- solid Fe(C14H14O) (C14H14O has SMILES CC(CC([O-])=C1C=CC=C1)c1cc[cH-]c1), molecular solid, SG P212121, 4 f.u./primitive cell: r2SCAN-D4//rev-vdW-DF2 (remark: the same calculation in rev-vdW-DF2 missed its lab check on differences between like compounds; melting and decomposition are ignored; this method overstates metal-organics' vapor pressures, on average over tenfold) log10(p$_{vap}$/Pa) at 25 °C -1.4, log10(p$_{vap}$/Pa) at 75 °C 1.1, log10(p$_{vap}$/Pa) at 125 °C 3.0, log10(p$_{vap}$/Pa) at 175 °C 4.5, T$_{sub}$(P$_{vap}$ = 1 Torr) 373 K
- solid W(C9H14N2)(CO)5 (C9H14N2 has SMILES C=CCN1[C-]=[N+](CC=C)CC1), 4 formula units per primitive cell of the P21/c molecular crystal: rev-vdW-DF2 (remark: this method missed its lab check on differences between like compounds; melting and decomposition are ignored; this method overstates metal-organics' vapor pressures, on average over tenfold; this functional's sublimation energies depend on the pseudopotentials) log10(p$_{vap}$/Pa) at 25 °C -3.2, log10(p$_{vap}$/Pa) at 75 °C 0.0, log10(p$_{vap}$/Pa) at 125 °C 2.3, log10(p$_{vap}$/Pa) at 175 °C 4.1, T$_{sub}$(P$_{vap}$ = 1 Torr) 393 K
- solid Cd(C8H18O4)(hfac)2 (C8H18O4 has SMILES COCCOCCOCCOC), molecular crystal, space group No. 33, 4 formula units per primitive cell: rev-vdW-DF2 (remark: this method missed its lab check on differences between like compounds; melting and decomposition are ignored; this method overstates metal-organics' vapor pressures, on average over tenfold; a very soft mode may overstate the entropy and pressure; this functional's sublimation energies depend on the pseudopotentials) log10(p$_{vap}$/Pa) at 25 °C -3.6, log10(p$_{vap}$/Pa) at 75 °C -0.4, log10(p$_{vap}$/Pa) at 125 °C 2.0, log10(p$_{vap}$/Pa) at 175 °C 3.9, T$_{sub}$(P$_{vap}$ = 1 Torr) 401 K
- solid Dy(hfac)3(C4H6N2)2 (C4H6N2 has SMILES Cn1ccnc1), molecular crystal in C2/c with Z = 2 in the primitive cell, ordered approximant of a disordered structure: PBE0-D4//rev-vdW-DF2 (remark: the same calculation in rev-vdW-DF2 missed its lab check on differences between like compounds; melting and decomposition are ignored; this method overstates metal-organics' vapor pressures, on average over tenfold; the volume may be wrong, to judge by measurements; a very soft mode may overstate the entropy and pressure) log10(p$_{vap}$/Pa) at 25 °C -1.7, log10(p$_{vap}$/Pa) at 75 °C 1.8, log10(p$_{vap}$/Pa) at 125 °C 4.4, log10(p$_{vap}$/Pa) at 175 °C 6.5, T$_{sub}$(P$_{vap}$ = 1 Torr) 353 K